Simulation summary

According to r2SCAN+rVV10, CuAu-ordered InGaP2 (space group P-4m2) has a ΔH_f of -0.41 eV per atom.
At the DFT (r2SCAN) level, the (001) surface of Rh3B (space group Cmcm) shows a work function Φ of 4.28 eV.
According to r2SCAN+rVV10, the Hg-Tl compound Hg2Tl7 (space group P-3m1) has a volume of 28.3 A^3/atom.
At the the study of a defect (r2SCAN, against HSE06's band edges) level, a manganese interstitial defect (Mn_i) in LiNbO3-type zinc metastannate shows an interstitial formation energy at mid-gap (elemental reference) of -2.35 eV.